Computed values

formula & space group & theory & result & experimental value \\
\hline
GaAl3O6 & P-1 & r2SCAN & theoretical density 4.27 g/cm³; ΔE vs. competing phases 12 meV atom⁻¹; cohesive energy 6.06 eV/atom & - \\
ordered Mg₀.₇₅Hg₀.₂₅Se & P-43m & r2SCAN+rVV10 & theoretical density 4.58 g/cm³; ΔE vs. competing phases 31 meV atom⁻¹; cohesive energy 3.26 eV/atom & - \\
Pt3Au & R-3m & r2SCAN & theoretical density 20.56 g/cm³; ΔE vs. competing phases 30 meV atom⁻¹; cohesive energy 5.09 eV/atom; DOS at the Fermi level 1.26 per eV per atom & - \\
potassium copper telluride (KCu₃Te₃) & P2₁/m & HSE06 & theoretical density 5.05 g/cm³; ΔE vs. competing phases 45 meV atom⁻¹ & - \\
AgZn2GaSe4 & I-42m & r2SCAN & theoretical density 5.45 g/cm³; ΔE vs. competing phases 9 meV atom⁻¹; cohesive energy 3.03 eV/atom & - \\
clinosafflorite (cobalt diarsenide) & - & r2SCAN+rVV10 & theoretical density 7.61 g/cm³; ΔE vs. competing phases -31 meV atom⁻¹; cohesive energy 4.01 eV/atom & density 7.2 g/cm³ (monoclinic, 298 K) \\
Ge3AsTe6 & P21/m & r2SCAN+D4 & theoretical density 6.02 g/cm³; ΔE vs. competing phases 85 meV atom⁻¹; DOS at the Fermi level 0.30 per eV per atom & - \\
yttrium scandium thallium oxide (Y₂Sc₂Tl₂O) & I4/mmm & HSE06 & theoretical density 7.38 g/cm³; ΔE vs. competing phases -38 meV atom⁻¹ & - \\
alpha-cristobalite silicon dioxide & P4₁2₁2 & r2SCAN & theoretical density 2.32 g/cm³; ΔE vs. competing phases 7 meV atom⁻¹; cohesive energy 6.46 eV/atom & density 2.26 g/cm³ (cristobalite, X-ray density, phase in fly ash sintered at 1200 C, X-ray diffraction), cohesive energy 1855.3 kJ/mol (α-cristobalite, 298 K, enthalpy of atomisation from thermochemical data) \\
pyrochlore Tl₂Pt₂O₇ & - & r2SCAN & theoretical density 11.43 g/cm³; ΔE vs. competing phases -155 meV atom⁻¹; cohesive energy 4.04 eV/atom & - \\
DyICl2 & C2/m & r2SCAN+rVV10 & theoretical density 4.39 g/cm³; ΔE vs. competing phases 28 meV atom⁻¹ & - \\
cesium copper niobium telluride (Cs₂CuNbTe₄) & Fddd & r2SCAN+rVV10 & theoretical density 5.00 g/cm³; ΔE vs. competing phases 5 meV atom⁻¹; cohesive energy 3.63 eV/atom & - \\
Pb₂TiO(AsO₄)₂ & C2/c & r2SCAN & theoretical density 6.72 g/cm³; ΔE vs. competing phases 8 meV atom⁻¹; cohesive energy 4.81 eV/atom & - \\
zinc manganese sulfide (Zn₃MnS₄) & P3m1 & r2SCAN+U & theoretical density 3.89 g/cm³; ΔE vs. competing phases 11 meV atom⁻¹ & - \\
La₅GeTe₄ & I4/m & r2SCAN+rVV10 & theoretical density 6.37 g/cm³; ΔE vs. competing phases 7 meV atom⁻¹; cohesive energy 5.24 eV/atom; DOS at the Fermi level 0.53 per eV per atom & - \\
Be2Si2Sb3P & C2 & r2SCAN & theoretical density 4.37 g/cm³; ΔE vs. competing phases 63 meV atom⁻¹; cohesive energy 3.55 eV/atom & - \\
K₆Si₁₀O₂₃ & Amm2 & r2SCAN & theoretical density 2.50 g/cm³; ΔE vs. competing phases 17 meV atom⁻¹; cohesive energy 5.82 eV/atom & - \\
ScHf & Pmma & r2SCAN & theoretical density 8.01 g/cm³; ΔE vs. competing phases 49 meV atom⁻¹; cohesive energy 5.15 eV/atom; DOS at the Fermi level 1.28 per eV per atom & - \\
ordered MgSiAs₁.₅P₀.₅ & C2 & r2SCAN & theoretical density 3.30 g/cm³; ΔE vs. competing phases 2 meV atom⁻¹; cohesive energy 3.54 eV/atom & - \\
magnesium tungsten oxide (Mg₂WO₅) & Cmcm & r2SCAN & theoretical density 5.42 g/cm³; ΔE vs. competing phases 74 meV atom⁻¹; cohesive energy 5.86 eV/atom & Mg2WO5 (monoclinic): density 5.6 g/cm³ \\
Cs-Pb-Bi compound CsPb₃Bi & I4mm & r2SCAN+rVV10 & theoretical density 8.22 g/cm³; ΔE vs. competing phases 19 meV atom⁻¹; cohesive energy 2.76 eV/atom; DOS at the Fermi level 0.38 per eV per atom & - \\
indium vanadium oxide (In₂V₂O₇) & I4₁md & r2SCAN+U & theoretical density 6.16 g/cm³; ΔE vs. competing phases 68 meV atom⁻¹ & - \\
cesium tin telluride (CsSn₆Te₈) & Immm & r2SCAN+rVV10 & theoretical density 6.10 g/cm³; ΔE vs. competing phases 1 meV atom⁻¹; cohesive energy 3.16 eV/atom; DOS at the Fermi level 0.45 per eV per atom & - \\
epsilon-Cu₃Sn & Pmmn & r2SCAN & theoretical density 9.16 g/cm³; ΔE vs. competing phases 32 meV atom⁻¹; cohesive energy 3.70 eV/atom; DOS at the Fermi level 0.26 per eV per atom & density 8.9 g/cm³ (orthorhombic Cu3Ti type) \\